First-principles data

hexagonal CuAg3 (P-6m2, #187), platinum incorporated on the copper sublattice, 1 of 9 replaced
functional: PET-OMat-S (machine-learned potential)
substitutional energy: -0.48 eV